ZrP2 (Pnma) by RPBE -> density of states within about 0.4 eV of the Fermi level 0.172 states/eV per atom